Formula & Space group & Case & Functional & Remark & Result \\
\hline
GaN & - & Be$_\text{Ga}$–Va$_\text{Ga}$ pair, net spin 3 μB at charge -1 and 2 μB at charge -2, in a metastable form at charge -2 & HSE06 & the spin is unsure; such values missed their lab check & emission width at 0 K (electron capture at charge -1) 0.31 eV; emission width at 0 K (hole capture at charge -2) 0.34 eV \\
h-BN & P63/mmc & C on B's site, net spin 0 μB at charge +1 and 1 μB at charge 0 & r2SCAN & such values missed their lab check & emission width at 0 K (electron capture at charge +1) 0.47 eV; emission width at 0 K (hole capture at charge 0) 0.64 eV \\
wurtzite AlN & P63mc & C on Al's site, net spin 1 μB at charge -2 and 0 μB at charge -3, in a metastable form at charge -2 & HISS & one charge is never the lowest (negative U); such values missed their lab check & emission width at 0 K (hole capture at charge -3) 0.63 eV \\
beta-Ga$_{2}$O$_{3}$ & C2/m, no. 12 & Zr$_\text{Ga}$–Va$_\text{Ga}$ pair, on the Ga site with 4 O neighbours at a mean 1.84 Å and the Ga site with 4 O neighbours at a mean 1.84 Å, net spin 1 μB at charge -1 and 0 μB at charge -2, in a metastable form at charge -1 & DD-r2SCAN & it has rearranged away from the named sites; one charge is never the lowest (negative U); such values missed their lab check & emission width at 0 K (electron capture at charge -1) 0.60 eV \\